Computed values

formula & system & method & remark & result \\
\hline
the product complex of the gas-phase reaction HfCp2Cl2 + Si(OH)2(OSiH3)2 → Hf(OSi(OH)(OSiH3)2)CpCl2 + CpH & singlet; second reactant: a molecular model of a geminal silanol; surface modeled: silica & ωB97X-D3(BJ) & - & r_Hf–C (bond cleaved in the reaction) 4.33 Å; Mayer bond order (MBO) of the Hf–C bond cleaved during the reaction 0.00; r_H–O (bond cleaved in the reaction) 2.64 Å; Mayer bond order (MBO) of the H–O bond cleaved during the reaction 0.00; separation of the hafnium and oxygen atoms between which the reaction forms a bond 1.94 Å; MBO of the Hf–O bond that forms in the reaction 1.00 \\
intermediate of the gas-phase reaction Hf(N(CH3)2)3Cp + HOSiH2OSiH2OH → Hf(OSiH2OSiH2OH)(N(CH3)2)3 + CpH & singlet, whose only reacting bonds are the old H-O and the new Hf-O and the new H-C, off the path; path: proton relay through the neighboring OH; second reactant: a molecular model of a pair of neighbouring silanols; surface modeled: silica & ωB97X-D3(BJ) & - & r_Hf–C (bond cleaved in the reaction) 4.17 Å; Mayer bond order (MBO) of the Hf–C bond cleaved during the reaction 0.00; H-O distance (shorter bond that the reaction breaks) 0.98 Å; H-O Mayer bond order (shorter bond that the reaction breaks) 0.84; H-O distance (longer bond that the reaction breaks) 2.37 Å; H-O Mayer bond order (longer bond that the reaction breaks) 0.00 \\
the transition state of the gas-phase reaction Hf(MeCp)2(CH3)2 + Si(NH2)4 → Hf(MeCp)2(CH3)(NH2) + Si(CH3)(NH2)3 & singlet path; second reactant: a molecular model of an amino group; surface modeled: silicon nitride & ωB97X-D3(BJ) & another of the model's groups binds in the highest saddle, which may lie too low & length of the breaking Hf–C bond 2.54 Å; Hf-C Mayer bond order (breaking bond) 0.65; length of the breaking Si–N bond 1.78 Å; Si-N Mayer bond order (breaking bond) 0.96; r_Hf–N (forming bond) 2.35 Å; MBO of the forming Hf–N bond 0.52 \\
gaseous HfEtCl3 & - & PBE0-D3(BJ) & - & interatomic distance between the central hafnium atom and the carbon atom of the ligand 2.162 Å; interatomic distance between the central hafnium atom and the chlorine atom of the ligand 2.315 Å; IAO atomic charge at the Hf centre 1.29 e; net Bader charge on the Hf center 2.36 e \\
gas-phase reaction Hf(CH3)2Cp2 + Si(OH)(CH3)(OSiH3)2 → Hf(OSi(CH3)(OSiH3)2)(CH3)2Cp + CpH & second reactant: a molecular model of a silanol beside a methyl; surface modeled: a low-k organosilicate & ωB97X-D3(BJ) & - & bond length r(Hf–C) (reactant 1, reacting bond) 2.50 Å; Mayer's bond order for the reacting hafnium-carbon bond in the first-listed reactant 1.67; q(Hf) (Hirshfeld, reactant 1) 0.53 e; R_H–O (reacting bond in reactant 2) 0.96 Å; Mayer bond order (MBO) of the reactive H–O bond in the second reactant 0.93 \\
gaseous HfPhCl3⁻ & doublet, anion of: trichloro(phenyl)hafnium & ωB97X-D3(BJ) & - & center-to-ligand Hf-C separation 2.269 Å; center-to-ligand Hf-Cl separation 2.423 Å; smallest C–Hf–Cl bond angle 96 deg; largest carbon–hafnium–chlorine bond angle 129 deg; smallest chlorine–hafnium–chlorine angle 101 deg; widest angle at hafnium between two Hf–Cl bonds 141 deg \\
the transition state of the gas-phase reaction Hf(CH3)2Cp2 + HOSiH2OSiH2OH → Hf(OSiH2OSiH2OH)(CH3)Cp2 + CH4 & singlet path; second reactant: a molecular model of a pair of neighbouring silanols; surface modeled: silica & ωB97X-D3(BJ) & - & length of the breaking Hf–C bond 2.52 Å; Hf-C Mayer bond order (breaking bond) 0.71; length of the breaking H–O bond 1.07 Å; H-O Mayer bond order (breaking bond) 0.57; r_Hf–O (forming bond) 2.29 Å; MBO of the forming Hf–O bond 0.40 \\
reactant complex of the gas-phase reaction Hf(CH3)2Cp2 + SiF(OH)(OSiH3)2 → Hf(OSiF(OSiH3)2)(CH3)2Cp + CpH & singlet; second reactant: a molecular model of a silanol beside a fluoride; surface modeled: silica & ωB97X-D3(BJ) & - & r_Hf–C (bond cleaved in the reaction) 2.49 Å; Mayer bond order (MBO) of the Hf–C bond cleaved during the reaction 1.78; r_H–O (bond cleaved in the reaction) 0.97 Å; Mayer bond order (MBO) of the H–O bond cleaved during the reaction 0.88; separation of the hafnium and oxygen atoms between which the reaction forms a bond 4.03 Å; MBO of the Hf–O bond that forms in the reaction 0.00 \\
gaseous Hf(CH2SiMe3)Cl3⁻ & doublet, anion of: trichloro(trimethylsilylmethyl)hafnium & ωB97X-D3(BJ) & - & center-to-ligand Hf-C separation 2.250 Å; center-to-ligand Hf-Cl separation 2.428 Å; smallest C–Hf–Cl bond angle 94 deg; largest carbon–hafnium–chlorine bond angle 131 deg; smallest chlorine–hafnium–chlorine angle 98 deg; widest angle at hafnium between two Hf–Cl bonds 148 deg \\
the transition state of the gas-phase reaction HfCp2Cl2 + Si(OH)2(OSiH3)2 → Hf(OSi(OH)(OSiH3)2)CpCl2 + CpH & singlet path; second reactant: a molecular model of a geminal silanol; surface modeled: silica & ωB97X-D3(BJ) & - & length of the breaking Hf–C bond 2.56 Å; Hf-C Mayer bond order (breaking bond) 0.76; length of the breaking H–O bond 1.27 Å; H-O Mayer bond order (breaking bond) 0.32; r_Hf–O (forming bond) 2.08 Å; MBO of the forming Hf–O bond 0.65 \\
transition state of the gas-phase reaction Hf(CH3O)(MeCp)2(CH3) + cyclo[CH2SiH2CH2SiH2] → Hf(CH2SiH2CH2SiH2CH3)(CH3O)(MeCp)2 & singlet path; second reactant: a molecular model of a carbosilane ring of two Si; surface modeled: a low-k organosilicate & ωB97X-D3(BJ) & another of the model's groups binds in the highest saddle, which may lie too low & length of the breaking Hf–C bond 2.58 Å; Hf-C Mayer bond order (breaking bond) 0.55; length of the breaking Si–C bond 2.01 Å; Si-C Mayer bond order (breaking bond) 0.76; r_Hf–C (forming bond) 2.55 Å; MBO of the forming Hf–C bond 0.42 \\
the gas-phase reaction Hf(CH3O)3Cp + Si(O)(OSiH3)2 → Hf(OSi(OSiH3)2(cyclo[CHCHCHCHCH]))(CH3O)3 & second reactant: a molecular model of a silanone, which is an Si=O; surface modeled: silica & ωB97X-D3(BJ) & - & hafnium–carbon distance across the broken bond in the product 3.24 Å; Mayer bond order (MBO) of the cleaved Hf–C bond in the product 0.18; r(Hf–O) for the bond formed in the product 1.99 Å; Mayer bond order of the new Hf-O bond in the product 0.85; r(Si–C) for the bond formed in the product 1.89 Å; Mayer bond order of the new Si-C bond in the product 0.95 \\
gas-phase reaction Hf(CH3)2Cp2 + cyclo[CH2SiH2CH2SiH2] → Hf(CH2SiH2CH2SiH2CH3)(CH3)Cp2 & second reactant: a molecular model of a carbosilane ring of two Si; surface modeled: a low-k organosilicate & ωB97X-D3(BJ) & - & hafnium–carbon distance across the broken bond in the product 5.87 Å; Mayer bond order (MBO) of the cleaved Hf–C bond in the product 0.00; r(Hf–C) for the bond formed in the product 2.26 Å; Mayer bond order of the new Hf-C bond in the product 0.92; r(Si–C) for the bond formed in the product 1.87 Å; Mayer bond order of the new Si-C bond in the product 1.12 \\
gaseous Hf(nPr)Cl3 & - & PBE0-D3(BJ) & - & interatomic distance between the central hafnium atom and the carbon atom of the ligand 2.162 Å; interatomic distance between the central hafnium atom and the chlorine atom of the ligand 2.316 Å; IAO atomic charge at the Hf centre 1.29 e; net Bader charge on the Hf center 2.36 e \\
transition state of the gas-phase reaction HfCpCl3 + SiF(OH)(OSiH3)2 → Hf(OSiF(OSiH3)2)Cl3 + CpH & singlet path; second reactant: a molecular model of a silanol beside a fluoride; surface modeled: silica & ωB97X-D3(BJ) & another of the model's groups binds in the highest saddle, which may lie too low & length of the breaking Hf–C bond 2.50 Å; Hf-C Mayer bond order (breaking bond) 0.81; length of the breaking H–O bond 1.23 Å; H-O Mayer bond order (breaking bond) 0.37; r_Hf–O (forming bond) 2.09 Å; MBO of the forming Hf–O bond 0.63 \\
gaseous Hf(vinyl)Cl3 & name: trichloro(vinyl)hafnium & ωB97X-D3(BJ) & - & center-to-ligand Hf-C separation 2.171 Å; center-to-ligand Hf-Cl separation 2.326 Å; smallest C–Hf–Cl bond angle 106 deg; largest carbon–hafnium–chlorine bond angle 108 deg; smallest chlorine–hafnium–chlorine angle 111 deg; widest angle at hafnium between two Hf–Cl bonds 112 deg \\
transition state of the gas-phase reaction Hf(CH3O)3Cp + B(OH)(OSiH3)2 → Hf(OB(OSiH3)2)(CH3O)3 + CpH & singlet path; second reactant: a molecular model of boron's hydroxyl; surface modeled: silica & ωB97X-D3(BJ) & another of the model's groups binds in the highest saddle, which may lie too low & length of the breaking Hf–C bond 2.69 Å; Hf-C Mayer bond order (breaking bond) 0.43; length of the breaking H–O bond 1.24 Å; H-O Mayer bond order (breaking bond) 0.39; r_Hf–O (forming bond) 2.21 Å; MBO of the forming Hf–O bond 0.50 \\
transition state of the gas-phase reaction Hf(CH3O)3Cp + SiH3OH → Hf(OSiH3)(CH3O)3 + CpH & singlet path; second reactant: a molecular model of a lone silanol, in its smallest model; surface modeled: silica & ωB97X-D3(BJ) & - & length of the breaking Hf–C bond 2.61 Å; Hf-C Mayer bond order (breaking bond) 0.55; length of the breaking H–O bond 1.28 Å; H-O Mayer bond order (breaking bond) 0.34; r_Hf–O (forming bond) 2.12 Å; MBO of the forming Hf–O bond 0.57 \\